Calculated properties

compound; system; method; mean Born effective charge of Zn (perpendicular to c) [e]; mean Born effective charge of Zn (along c) [e]; mean Born effective charge of Mg (perpendicular to c) [e]; mean Born effective charge of Mg (along c) [e]; mean Born effective charge of O (perpendicular to c) [e]; mean Born effective charge of O (along c) [e]
Mg-doped wurtzite ZnO with Mg on 16.7% of cation sites; (0001) layer biaxially strained by +3%, one Zn40Mg8O48 quasirandom cell, no configurational averaging; r²SCAN+rVV10; 2.09; 2.10; 1.90; 2.03; -2.06; -2.09